Relaxed structures from a DFT study of Be on B's site next to a vacancy of B in BAs (F-43m)

They can include metastable forms and reference structures, such as a clean host or a free molecule. Learned potentials proposed many of the starting structures, and made any amorphous part.

A periodic cell (As128B126Be, charge -2), relaxed in HSE06:
255
Lattice="-9.5425 9.5425 9.5425 9.5425 -9.5425 9.5425 9.5425 9.5425 -9.5425" pbc="T T T"
As 8.352 8.347 -8.342
B 9.547 7.152 -7.154
B 7.163 9.543 -7.145
As 5.983 8.351 -5.94
B 4.777 4.775 -4.765
B 7.188 7.144 -4.768
B 11.935 7.145 -4.772
B 4.805 9.556 -4.737
As 10.753 5.931 -3.58
As 5.975 5.969 -3.566
As 8.424 8.3 -3.584
As 3.602 8.351 -3.558
As 3.579 13.131 -3.57
As 6.008 10.77 -3.534
B 11.945 4.746 -2.394
B 7.166 4.772 -2.376
B 4.774 7.144 -2.353
B 9.608 7.118 -2.394
B 2.396 9.543 -2.378
B 4.777 11.945 -2.382
Be 7.297 9.517 -2.244
As 13.125 1.192 -1.19
As 5.962 3.577 -1.194
As 10.736 3.574 -1.193
As 3.574 5.947 -1.188
As 13.127 5.943 -1.197
As 8.357 5.976 -1.185
As 1.199 8.347 -1.189
As 3.597 10.731 -1.186
As 1.196 13.121 -1.193
As 5.958 8.3 -1.117
B 11.923 7.134 -0.052
B 9.541 0.004 -0.001
B 14.321 0.003 0.005
B 2.377 2.378 0.003
B 7.154 2.383 0
B 11.93 2.384 0.002
B -0.002 4.769 0.002
B 4.76 4.752 0.012
B 9.539 4.766 -0.002
B 14.323 4.757 -0.008
B 2.388 7.152 0.006
B 0.001 9.537 0.002
B 4.769 9.528 0.026
B 2.393 11.925 -0.004
B 0.002 14.312 -0.001
B 0.001 19.08 0.002
B 7.147 7.117 0.066
As 3.579 -1.189 1.189
As 8.352 -1.186 1.193
As 13.13 -1.186 1.203
As 1.189 1.188 1.197
As 5.962 1.192 1.193
As 10.739 1.194 1.198
As 15.514 1.193 1.201
As -1.194 3.578 1.197
As 3.57 3.566 1.197
As 8.349 3.574 1.195
As 13.124 3.577 1.195
As 5.961 5.93 1.212
As 1.192 5.962 1.196
As 10.724 5.972 1.182
As 3.574 8.348 1.209
As 8.37 8.373 1.171
As 1.197 10.731 1.189
As 5.985 10.725 1.202
As 3.586 13.117 1.192
As 1.195 15.504 1.193
B 4.768 -2.378 2.385
B 9.547 -2.372 2.394
B 14.324 -2.378 2.399
B 2.391 -0.004 2.381
B 7.161 0.001 2.384
B 11.938 0.007 2.397
B -0.005 2.382 2.394
B 4.766 2.377 2.392
B 9.543 2.383 2.389
B 14.32 2.388 2.393
B 7.148 4.745 2.403
B 2.381 4.765 2.392
B 11.918 4.774 2.376
B 4.77 7.145 2.394
B 9.489 7.134 2.381
B -0.003 7.156 2.388
B 2.38 9.538 2.392
B 7.145 9.497 2.398
B 0.002 11.92 2.378
B 4.782 11.922 2.382
B 2.391 14.308 2.382
As 10.693 8.341 3.54
As 8.35 -3.556 3.595
As 13.126 -3.574 3.585
As 1.208 -1.195 3.575
As 5.971 -1.189 3.575
As 10.744 -1.186 3.589
As -1.187 1.188 3.598
As 3.578 1.187 3.584
As 8.352 1.192 3.583
As 13.14 1.192 3.598
As -3.571 3.588 3.58
As 1.191 3.574 3.587
As 5.962 3.564 3.589
As 10.737 3.577 3.582
As 8.345 5.942 3.585
As -1.196 5.965 3.581
As 3.576 5.961 3.582
As 13.111 5.968 3.569
As 5.953 8.345 3.59
As 1.188 8.354 3.58
As -1.198 10.735 3.574
As 3.583 10.729 3.578
As 8.334 10.729 3.561
As 1.196 13.108 3.571
As -1.189 15.49 3.575
B 11.912 7.167 4.749
B 9.541 -4.764 4.772
B 7.158 -2.375 4.782
B 11.94 -2.378 4.783
B 0.025 -0.014 4.77
B 4.781 -0.01 4.764
B 9.546 0.003 4.779
B -2.383 2.402 4.778
B 2.381 2.379 4.782
B 7.155 2.376 4.782
B 11.935 2.388 4.778
B 0.001 4.774 4.78
B 4.771 4.768 4.775
B 9.534 4.757 4.781
B 7.153 7.147 4.772
B -2.395 7.161 4.767
B 2.384 7.165 4.769
B -0.005 9.544 4.771
B 4.763 9.533 4.782
B 9.534 9.545 4.755
B -2.392 11.928 4.766
B 2.391 11.92 4.767
B 0.012 14.295 4.762
As -3.603 10.737 5.94
As 5.966 -3.58 5.966
As 10.739 -3.577 5.968
As 3.589 -1.197 5.954
As 8.351 -1.187 5.973
As 1.201 1.183 5.986
As 5.961 1.187 5.968
As 10.743 1.193 5.972
As -1.183 3.579 5.984
As 3.579 3.583 5.966
As 8.35 3.568 5.974
As -3.58 5.966 5.963
As 1.195 5.981 5.958
As 5.965 5.963 5.967
As 10.727 5.968 5.956
As 8.347 8.349 5.956
As -1.2 8.355 5.959
As 3.574 8.354 5.971
As 1.192 10.735 5.963
As 5.967 10.73 5.962
As -1.194 13.12 5.962
As 3.588 13.106 5.963
B 2.397 -0.045 7.146
B 2.41 4.817 7.146
B -4.777 7.161 7.149
B -2.4 9.545 7.143
B 7.16 -4.775 7.157
B 11.922 -4.781 7.159
B 4.771 -2.395 7.154
B 9.545 -2.385 7.161
B 7.154 0 7.164
B 0.046 2.427 7.198
B 4.766 2.384 7.161
B 9.544 2.379 7.165
B -2.381 4.778 7.162
B 7.156 4.768 7.161
B 11.923 4.781 7.152
B -0.002 7.168 7.155
B 4.781 7.168 7.159
B 9.539 7.159 7.152
B 2.383 9.544 7.162
B 7.163 9.542 7.155
B -4.778 11.928 7.152
B -0.001 11.926 7.155
B 4.781 11.919 7.156
As 10.73 -5.971 8.349
As 5.955 -1.194 8.348
As 3.56 1.187 8.335
As 1.23 3.65 8.331
As -5.963 5.965 8.347
As 8.351 5.964 8.35
As 10.735 8.348 8.347
As -3.584 8.355 8.343
As -5.97 10.735 8.346
As -1.2 10.737 8.343
As 5.973 -5.974 8.351
As 8.349 -3.578 8.351
As 1.17 -1.169 8.371
As 8.349 1.188 8.355
As -3.559 3.579 8.36
As 5.961 3.577 8.351
As -1.193 5.978 8.35
As 3.594 5.987 8.351
As 1.192 8.357 8.353
As 5.972 8.355 8.352
As -0.952 1.291 8.591
B 7.164 -7.163 9.544
B 7.152 -2.383 9.54
B 4.754 0.003 9.535
B 2.371 2.418 9.511
B 7.153 2.382 9.542
B -4.763 4.774 9.544
B 0.004 4.799 9.548
B 4.772 4.779 9.542
B -7.155 7.156 9.541
B -2.388 7.168 9.542
B 2.393 7.17 9.548
B 7.16 7.158 9.546
B -4.773 9.544 9.538
B -2.345 2.427 9.589
As 1.024 1.27 10.567
As 5.955 -3.575 10.728
As 3.539 -1.202 10.694
As 8.346 -1.195 10.736
As 5.952 1.189 10.729
As 3.569 3.585 10.727
As 8.349 3.572 10.731
As -3.585 5.981 10.738
As 1.198 5.983 10.741
As 5.967 5.966 10.74
As -1.213 3.65 10.773
B 2.269 -0.013 11.813
B 7.151 -4.761 11.924
B 4.748 -2.375 11.913
B 7.149 0.001 11.924
B -0.032 2.417 11.914
B 4.753 2.386 11.914
B 2.385 4.779 11.929
B 7.159 4.762 11.923
B -2.397 4.817 11.953
As 5.947 -1.193 13.107
As 3.509 1.192 13.053
As -3.577 3.583 13.122
As 1.184 3.585 13.112
As 5.954 3.575 13.117
As -5.961 5.961 13.119
B 4.767 -4.765 14.311
B 4.732 0 14.275
B -2.383 2.384 14.31
B 2.371 2.386 14.296
B -4.768 4.768 14.314
As 3.564 -1.193 15.491
As 1.185 1.189 15.495
As -1.193 3.577 15.504
As 3.573 3.575 15.498
B 2.381 0.001 16.692
B -0.001 2.382 16.697
As -1.189 1.188 17.892

A periodic cell (As128B126Be), relaxed in DD-r2SCAN (10.7% exact exchange):
255
Lattice="-9.5469 9.5469 9.5469 9.5469 -9.5469 9.5469 9.5469 9.5469 -9.5469" pbc="T T T"
B 9.542 4.78 -4.78
B 7.138 7.151 -4.814
As 3.583 3.591 -3.565
As 8.355 3.588 -3.578
As 5.966 5.97 -3.586
As 10.737 5.979 -3.592
As 8.321 8.343 -3.646
As 3.581 8.355 -3.581
As 5.967 10.741 -3.598
As 3.585 13.123 -3.578
B 4.777 2.392 -2.379
B 9.549 2.394 -2.384
B 14.31 2.396 -2.383
B 2.387 4.783 -2.379
B 7.163 4.784 -2.385
B 11.93 4.777 -2.404
B 4.778 7.163 -2.389
B 9.509 7.196 -2.431
B 2.388 9.544 -2.383
B 7.167 9.529 -2.426
B 4.785 11.922 -2.389
B 2.393 14.312 -2.38
As 3.583 1.195 -1.19
As 8.355 1.197 -1.191
As 13.119 1.2 -1.191
As 1.192 3.587 -1.19
As 5.972 3.587 -1.19
As 10.735 3.594 -1.19
As 3.584 5.975 -1.191
As 8.362 5.982 -1.193
As 1.193 8.356 -1.19
As 5.979 8.358 -1.198
As 3.587 10.736 -1.192
As 1.196 13.121 -1.19
B 9.545 0.001 0.003
B 14.312 0.003 -0.002
B 2.389 2.393 -0.002
B 7.154 2.381 0.003
B 11.926 2.396 0.001
B 4.78 4.783 -0.002
B 9.526 4.767 0.017
B 2.389 7.166 0
B 7.185 7.184 0
B -0.002 9.548 0.003
B 4.784 9.543 -0.002
B 2.392 11.929 0.001
B 0.003 14.319 0
As 8.354 -1.195 1.195
As 1.194 1.197 1.187
As 5.965 1.189 1.19
As 10.736 1.198 1.195
As 15.504 1.201 1.187
As 3.585 3.588 1.191
As 8.34 3.571 1.194
As 13.111 3.598 1.192
As 10.685 5.941 1.242
As 1.192 5.976 1.188
As 5.976 5.977 1.205
As 3.585 8.355 1.193
As 1.195 10.74 1.195
As 5.988 10.72 1.195
As -1.19 13.128 1.19
As 3.59 13.117 1.192
As 1.198 15.51 1.189
As 8.346 8.332 1.282
B 2.388 0.001 2.375
B 7.158 -0.001 2.387
B 11.928 0.001 2.385
B 16.698 0.003 2.373
B -0.003 2.395 2.373
B 4.778 2.39 2.378
B 9.542 2.387 2.393
B 14.31 2.396 2.38
B 2.388 4.786 2.375
B 7.161 4.776 2.394
B 11.911 4.766 2.409
B 9.532 7.139 2.442
B -0.002 7.165 2.385
B 4.778 7.166 2.391
B 2.389 9.545 2.385
B 7.159 9.544 2.418
B -2.388 9.551 2.393
B 0 11.935 2.387
B 4.786 11.927 2.383
B 2.391 14.317 2.383
B -0.002 16.705 2.375
As 13.124 -3.58 3.581
As 1.192 -1.192 3.563
As 5.965 -1.196 3.578
As 10.738 -1.193 3.58
As 15.498 -1.194 3.558
As -1.2 1.199 3.559
As 3.585 1.198 3.563
As 8.35 1.192 3.583
As 13.121 1.197 3.576
As 1.193 3.595 3.558
As 5.964 3.58 3.583
As 10.738 3.57 3.599
As -1.198 5.972 3.576
As 3.579 5.97 3.581
As 8.332 5.957 3.622
As 5.958 8.347 3.607
As -3.57 8.355 3.599
As 1.193 8.355 3.58
As -1.192 10.743 3.583
As 3.584 10.736 3.577
As -3.58 13.13 3.583
As 1.195 13.128 3.578
As -1.199 15.509 3.563
B -0.006 0.005 4.744
B 2.395 2.409 4.733
B 9.543 -4.766 4.786
B 14.317 -4.773 4.774
B 2.381 -2.382 4.761
B 7.163 -2.389 4.765
B 11.931 -2.386 4.775
B 4.766 0.004 4.767
B 9.544 -0.002 4.776
B 14.316 -0.003 4.762
B -2.389 2.388 4.759
B 7.156 2.385 4.777
B 11.932 2.377 4.785
B 0.002 4.777 4.762
B 4.772 4.776 4.774
B 9.546 4.763 4.793
B -2.378 7.162 4.785
B 2.385 7.162 4.775
B 7.148 7.157 4.799
B -4.764 9.547 4.793
B 0.001 9.549 4.776
B 4.766 9.55 4.786
B -2.386 11.937 4.777
B 2.388 11.931 4.765
As 1.203 1.226 5.901
As -1.194 3.579 5.949
As 8.348 -5.96 5.977
As 5.967 -3.572 5.956
As 10.74 -3.573 5.975
As 3.567 -1.191 5.955
As 8.349 -1.193 5.967
As 5.959 1.191 5.969
As 10.74 1.187 5.974
As 3.577 3.58 5.961
As 8.348 3.573 5.978
As -3.576 5.961 5.969
As 1.191 5.965 5.966
As 5.956 5.964 5.982
As 10.743 5.96 5.979
As -5.961 8.351 5.979
As -1.188 8.354 5.974
As 3.573 8.353 5.975
As 8.351 8.353 5.981
As -3.573 10.745 5.978
As 1.193 10.744 5.967
As 5.959 10.745 5.977
As 3.572 13.126 5.956
B 4.769 -2.384 7.143
B 2.351 0.038 7.116
B 0.017 2.38 7.121
B 9.544 -7.155 7.167
B 7.151 -4.764 7.163
B 9.543 -2.382 7.164
B 7.153 -0.002 7.163
B 4.762 2.384 7.162
B 9.546 2.38 7.167
B -2.376 4.761 7.158
B 2.383 4.768 7.158
B 7.154 4.769 7.168
B -4.765 7.154 7.167
B 0.002 7.158 7.164
B 4.764 7.159 7.168
B 9.547 7.156 7.168
B -7.157 9.546 7.168
B -2.381 9.547 7.167
B 7.155 9.549 7.167
B 2.381 9.551 7.164
As 3.553 -3.554 8.308
As 1.021 -1.022 8.254
As -1.087 1.087 8.272
As -3.535 3.534 8.346
As 1.189 3.567 8.349
As 8.348 -8.349 8.356
As 5.951 -5.951 8.355
As 8.346 -3.572 8.356
As 5.952 -1.189 8.357
As 3.564 1.185 8.354
As 8.349 1.191 8.356
As 5.96 3.575 8.357
As -5.949 5.949 8.354
As -1.19 5.96 8.355
As 3.571 5.962 8.356
As 8.351 5.963 8.357
As -8.349 8.348 8.356
As -3.575 8.35 8.357
As 1.19 8.353 8.357
As 5.959 8.354 8.357
B 7.15 -7.151 9.544
B 9.543 -4.765 9.545
B 4.746 -4.746 9.538
B 7.151 -2.38 9.548
B 2.362 2.362 9.547
B -4.746 4.745 9.549
B 0.003 4.762 9.545
B 4.763 4.766 9.545
B -7.15 7.149 9.547
B -2.383 7.155 9.548
B 2.38 7.158 9.547
B 7.154 7.157 9.545
B -4.772 9.543 9.547
Be 2.285 -2.285 9.581
B 4.78 0.021 9.564
B -2.307 2.307 9.552
B 7.165 2.392 9.55
As 8.346 -5.957 10.734
As 5.948 -3.564 10.739
As 8.348 -1.19 10.742
As 5.975 1.207 10.741
As -1.174 3.558 10.742
As -3.571 5.956 10.739
As 1.191 5.962 10.74
As 5.958 5.962 10.738
As -5.963 8.349 10.736
As 3.571 8.354 10.735
As 8.349 8.353 10.734
As 3.606 -1.138 10.789
As 1.214 1.2 10.829
As 3.569 3.57 10.752
B 7.15 -4.764 11.927
B 4.771 2.385 11.941
B -2.38 4.76 11.93
B 2.38 4.769 11.938
B 7.156 4.769 11.925
B -4.771 7.155 11.93
B 0.001 7.157 11.932
B 4.76 7.158 11.922
B 4.78 -2.364 11.955
B 2.407 0.015 11.989
B 0.002 2.387 11.965
As 5.96 -5.96 13.119
As 3.574 -3.575 13.128
As -3.577 3.576 13.128
As -5.966 5.965 13.121
As -1.189 5.963 13.124
As 1.198 -1.199 13.154
As -1.195 1.195 13.154
As 3.589 1.215 13.169
As 1.2 3.588 13.154
B 4.771 -4.772 14.32
B 2.391 -2.391 14.339
B 0.002 -0.002 14.338
B -2.391 2.39 14.335
B 2.39 2.398 14.346
B -4.775 4.774 14.317
As 1.194 1.196 15.528
B 0 0 19.092

A periodic cell (As128B126Be, charge -1, net moment 1 μB), relaxed in DD-r2SCAN (10.7% exact exchange):
255
Lattice="-9.5469 9.5469 9.5469 9.5469 -9.5469 9.5469 9.5469 9.5469 -9.5469" pbc="T T T"
B 9.549 7.173 -7.174
As 8.354 5.992 -5.984
As 8.353 10.737 -5.975
B 9.556 4.82 -4.798
B 7.156 7.176 -4.783
B 7.158 11.926 -4.779
B 4.773 14.306 -4.774
As 3.581 3.6 -3.577
As 13.117 3.578 -3.578
As 8.368 3.656 -3.616
As 5.96 5.991 -3.586
As 10.747 5.987 -3.585
As 8.354 8.361 -3.584
As 5.961 10.738 -3.585
B 4.781 2.434 -2.366
B 9.51 2.443 -2.424
B 14.311 2.384 -2.383
B 7.154 4.808 -2.392
B 11.927 4.783 -2.389
B 4.763 7.176 -2.39
B 9.549 7.173 -2.387
B 7.16 9.55 -2.386
B 4.768 11.926 -2.388
As 3.601 1.195 -1.195
As 1.196 3.581 -1.195
As 10.727 3.595 -1.198
As 15.509 3.58 -1.193
As 5.931 3.656 -1.178
As 3.562 5.992 -1.192
As 8.353 5.987 -1.194
As 5.962 8.361 -1.193
As 3.572 10.737 -1.193
As 5.963 13.113 -1.192
As 3.574 15.486 -1.191
B 2.395 2.386 -0.006
B 7.122 2.443 -0.036
B 11.927 2.406 -0.003
B 16.704 2.381 -0.007
B 4.748 4.82 0.01
B 9.543 4.789 -0.003
B 2.372 7.173 0.003
B 7.159 7.173 0.003
B 4.766 9.548 0.003
B 2.374 11.924 0.004
B 7.159 11.925 0.005
B 4.758 14.291 0.006
As 1.2 1.189 1.184
As 5.974 1.192 1.169
As 10.703 1.236 1.157
As 15.505 1.191 1.184
As 3.58 3.586 1.19
As 8.348 3.595 1.181
As 13.126 3.591 1.185
As 1.189 5.967 1.195
As 5.961 5.987 1.201
As 10.742 5.974 1.196
As -1.195 8.353 1.203
As 3.57 8.357 1.199
As 8.359 8.359 1.199
As 1.183 10.736 1.201
As 5.963 10.737 1.198
As -1.196 13.128 1.197
As 3.568 13.111 1.196
As 1.194 15.514 1.189
B 2.396 -0.004 2.375
B 7.139 -0.017 2.387
B 11.901 0.012 2.355
B 16.703 0.002 2.377
B 0.003 2.377 2.375
B 4.779 2.382 2.371
B 9.543 2.406 2.381
B 14.311 2.384 2.377
B 2.384 4.771 2.385
B 7.157 4.783 2.381
B 11.934 4.778 2.388
B -0.006 7.153 2.394
B 4.769 7.169 2.393
B 9.553 7.166 2.392
B -2.383 9.549 2.403
B 2.374 9.543 2.396
B 7.163 9.547 2.39
B -0.007 11.933 2.396
B 4.765 11.924 2.393
B 2.384 14.318 2.385
As 13.119 -3.571 3.573
As 1.199 -1.19 3.571
As 5.953 -1.195 3.583
As 10.72 -1.192 3.558
As 15.504 -1.186 3.569
As 3.586 1.189 3.57
As 8.347 1.19 3.562
As 13.108 1.192 3.562
As 1.196 3.564 3.569
As 5.968 3.578 3.571
As 10.731 3.591 3.58
As 15.509 3.57 3.573
As -1.191 5.939 3.574
As 3.577 5.965 3.579
As 8.356 5.971 3.581
As -3.551 8.348 3.614
As 1.176 8.346 3.596
As 5.969 8.358 3.581
As -1.196 10.742 3.602
As 3.57 10.736 3.587
As -3.578 13.147 3.582
As 1.189 13.133 3.581
As 5.961 13.114 3.589
As 3.578 15.512 3.578
B 14.317 -4.757 4.771
B 2.392 -2.378 4.77
B 7.154 -2.392 4.771
B 11.921 -2.378 4.762
B 0.003 0.002 4.767
B 4.769 -0.004 4.776
B 9.538 0 4.763
B 14.309 0.005 4.763
B 2.393 2.377 4.765
B 7.163 2.384 4.765
B 11.923 2.384 4.765
B 0.005 4.744 4.759
B 4.775 4.768 4.768
B 9.55 4.783 4.778
B -2.365 7.122 4.777
B 2.381 7.149 4.774
B 7.161 7.161 4.773
B -0.032 9.528 4.806
B 4.775 9.543 4.77
B 2.371 11.929 4.78
B 7.158 11.926 4.782
B -2.367 11.981 4.781
B 4.768 14.315 4.776
B -4.676 9.543 4.872
As 1.197 5.924 5.95
As 8.353 -5.973 5.973
As 5.963 -3.583 5.967
As 10.733 -3.575 5.963
As 3.58 -1.189 5.969
As 8.348 -1.195 5.961
As 13.115 -1.186 5.958
As 1.197 1.19 5.964
As 5.97 1.19 5.962
As 10.73 1.191 5.959
As -1.193 3.566 5.964
As 3.588 3.567 5.962
As 8.353 3.58 5.963
As 13.119 3.57 5.963
As -3.581 5.943 5.967
As 5.967 5.964 5.964
As 10.747 5.97 5.973
As -5.934 8.348 5.997
As -1.225 8.296 6.008
As 3.583 8.352 5.954
As 8.356 8.352 5.968
As 1.168 10.738 5.975
As 5.961 10.737 5.971
As -3.45 10.84 6.098
B 0.015 7.1 7.126
B 2.387 9.53 7.14
B 9.55 -7.163 7.162
B 7.157 -4.776 7.162
B 11.928 -4.76 7.162
B 4.772 -2.386 7.161
B 9.54 -2.384 7.159
B 2.389 0 7.164
B 7.158 -0.004 7.159
B 11.923 0.002 7.157
B 0.004 2.378 7.16
B 4.781 2.379 7.159
B 9.539 2.381 7.158
B -2.385 4.755 7.163
B 2.397 4.751 7.154
B 7.161 4.771 7.158
B 11.925 4.757 7.163
B -4.771 7.122 7.182
B 4.77 7.155 7.155
B 9.551 7.162 7.162
B -7.144 9.549 7.164
B 7.158 9.543 7.159
As -1.389 10.863 8.158
As -3.54 8.296 8.323
As 1.205 8.303 8.29
As 5.96 8.352 8.349
As 3.561 10.737 8.348
As 8.354 10.737 8.349
As 3.58 -3.576 8.356
As 8.351 -3.58 8.354
As 1.198 -1.188 8.36
As 5.968 -1.195 8.357
As 10.729 -1.187 8.354
As -1.188 1.191 8.36
As 3.586 1.19 8.357
As 8.349 1.19 8.355
As 1.199 3.568 8.356
As 5.972 3.574 8.354
As 10.731 3.57 8.354
As -1.19 5.944 8.357
As 3.586 5.948 8.35
As 8.354 5.967 8.352
As -8.345 8.353 8.352
Be -0.124 9.52 9.424
B 9.546 -4.776 9.545
B 0 4.755 9.548
B 4.78 4.764 9.545
B 9.545 4.771 9.547
B 2.386 7.142 9.519
B -7.154 7.153 9.542
B 7.158 7.163 9.541
B -4.742 9.528 9.516
B 4.762 9.547 9.539
B 4.777 -4.764 9.551
B 2.392 -2.381 9.554
B 7.162 -2.385 9.552
B 0.012 0.001 9.56
B 4.779 0 9.554
B 9.538 0 9.552
B 2.395 2.381 9.554
B 7.161 2.384 9.55
B -2.422 7.1 9.562
As 8.353 -5.977 10.731
As 5.973 -3.577 10.748
As -1.192 3.568 10.747
As 3.584 3.578 10.747
As -3.598 5.924 10.745
As 1.184 5.967 10.732
As 5.962 5.972 10.734
As -5.951 8.346 10.724
As 3.557 8.355 10.721
As 8.353 8.359 10.73
As 3.592 -1.192 10.755
As 1.214 1.193 10.762
As 5.972 1.192 10.751
As -1.257 8.303 10.753
B 7.162 -4.789 11.925
B 0.006 2.381 11.943
B 4.786 2.39 11.949
B -2.394 4.751 11.944
B 2.382 4.775 11.93
B 7.161 4.787 11.929
B -4.773 7.149 11.929
B -0.029 7.142 11.934
B 4.761 7.169 11.922
B 4.784 -2.38 11.953
B 2.42 -0.001 11.968
As 3.586 -3.58 13.134
As 1.207 -1.192 13.14
As -1.19 1.19 13.134
As 1.2 3.578 13.132
As -1.198 5.948 13.133
As 3.636 1.199 13.184
B 2.405 -2.38 14.332
B 0.007 0 14.327
B 2.401 2.39 14.334
B -0.003 4.764 14.328
As 1.203 1.192 15.52
B 0.004 0 19.086
